With r2SCAN+rVV10, we obtain for the band of the antisymmetric Si-O stretch of OH bonded to Si (one mode per cell) at the reacting site before the step Si-O-H* + HfCl4 → Si-O-HfCl3* + HCl (earlier: SiCl4 binds at O-H and loses Cl as HCl, then H2O replaces the grafted group's Cl with OH, releasing HCl (three times)) on α-cristobalite SiO2(101) with 4.9 single silanols per nm² (1.6 nm² cell) (remark: not checked against measurements) an infrared intensity (per cell, field normal to the surface) of 32 km/mol. Calculations on the band of the Si-N stretch of NH2 bonded to Si (mixed with the motion of the slab's own bonds; 6 modes per cell) at the reacting site before the step N-H* + HfCl4 → N-HfCl3* + HCl on β-Si3N4(10-10) with 4.5 NH2 and 4.5 NH per nm² (1.3 nm² cell) with DFT-PBEsol (remark: not checked against measurements) yield an infrared intensity (per cell, field normal to the surface) of 200 km/mol. With rev-vdW-DF2, we obtain for the band of the bend of CH bonded to two C and Ru (mixed with the C-C stretch of CH bonded to two C and Ru; the 3rd highest in wavenumber of 7 such; one mode per cell) at the reacting site after the step C5H5* → C5H4* + H* (earlier: Cp is adsorbed alone) on pristine Ru(0001) (1.0 nm² supercell) (remark: not checked against measurements; the product may have lower forms) an infrared intensity (per cell, field normal to the surface) of 0.1 km/mol. Calculations on the band of the C-O stretch of O bonded to C and Mo (one mode per cell) at the reacting site after the step W(CO)6 → W(CO)5* + CO* on pristine Mo(110) (1.1 nm² supercell) with DFT-PBEsol (remark: not checked against measurements; the product may have lower forms) yield an infrared intensity (per cell, field normal to the surface) of 5.4 km/mol. With rev-vdW-DF2, we obtain for the band of the Hf-N stretch of N bonded to two C, Hf and Ir (mixed with the skeletal bend at N bonded to two C, Hf and Ir; one mode per cell) at the reacting site after the step Hf(NMe2)4 → Hf(NMe2)3* + NMe2* on pristine Ir(111) (1.0 nm² supercell) (remark: not checked against measurements; the product may have lower forms) an infrared intensity (per cell, field normal to the surface) of 0.9 km/mol. Calculations on the band of the bend of GeH bonded to three Ge (2 modes per cell) at the reacting site after the step GeH4(g) → GeH3* + H* (at the two atoms of one dimer (bare Ge and bare Ge)) on clean Ge(001)-2×1 (2.6 nm² cell) with rev-vdW-DF2 (remark: not checked against measurements; the product may have lower forms) yield an infrared intensity (per cell, field normal to the surface) of 0.2 km/mol. Calculations on the band of the O-H stretch of OH bonded to Ga (one mode per cell) at the reacting site after the step O-HfCl3* + H2O → O-HfCl2(OH)* + HCl (earlier: HfCl4 binds at O-H and loses Cl as HCl) on amorphous InGaZnO4 with 6.9 OH per nm² (1.2 nm² cell) with DFT-PBEsol (remark: not checked against measurements; one small patch, and a learned potential made the glass; other bonds also changed, which the equation doesn't show; the product may have lower forms) yield an infrared intensity (per cell, field normal to the surface) of 14 km/mol. Calculations on the band of the O-H stretch of hydrogen-bonded OH bonded to two Al (the higher in wavenumber of 2 such; one mode per cell) at the reacting site before the step O-SiMe3* + AlMe3 → O-AlMe2* + SiMe4 (earlier: SiMe3(NMe2) binds at O-H and loses NMe2 as HNMe2) on hydroxylated alpha-Al2O3 (0001) carrying 15.3 × 10¹⁴ bridging OH/cm² (1.4 nm² supercell) with r2SCAN+rVV10 (remark: not checked against measurements) yield an infrared intensity (per cell, field normal to the surface) of 140 km/mol. Calculations on the band of the bend of OH bonded to two Hf (the lower in wavenumber of 2 such; 2 modes per cell) at the reacting site before the step O-H* + Si2Cl6 → O-Si(SiCl3)Cl2* + HCl (SiCl3 = trichlorosilyl) on hydroxylated (-111) face of monoclinic-phase HfO2 with singly coordinated OH at 2.3 nm⁻² and bridging OH at 2.3 nm⁻² (1.3 nm² supercell) with DFT-PBEsol (remark: not checked against measurements) yield an infrared intensity (per cell, field normal to the surface) of 43 km/mol. Calculations on the band of the scissor of BH2 bonded to two Si (one mode per cell) at the reacting site after the step BH3(g) → BH2* + H* (at neighbouring atoms of two dimers in one row (bare Si and bare Si)) on otherwise H-terminated Si(001)-2×1 (2.4 nm² supercell) with DFT-PBEsol (remark: not checked against measurements; the product may have lower forms; rough, from few k-points) yield an infrared intensity (per cell, summed over both in-plane directions) of 110 km/mol. With DFT-PBEsol, we obtain for the band of the Al-C stretch of CH3 bonded to Al (mixed with the rock of CH3 bonded to Al; one mode per cell) at the reacting site before the step Cl* + AlMe2* → AlMe2Cl (earlier: AlMe2Cl monomer dissociates at its bond to Cl) on pristine Rh(111) (1.0 nm² supercell) (remark: not checked against measurements) an infrared intensity (per cell, field normal to the surface) of 26 km/mol. Calculations on the band of the bend of OH bonded to two La (mixed with the bend of OH bonded to three La; the 2nd highest in wavenumber of 3 such; one mode per cell) at the reacting site before the step O-H* + MoO2Cl2 → O-MoO2Cl* + HCl on hexagonal La2O3(0001) hydroxylated to 10.0 OH groups per nm² (1.2 nm² supercell) with rev-vdW-DF2 (remark: not checked against measurements; one of several forms of this termination) yield an infrared intensity (per cell, field normal to the surface) of 16 km/mol.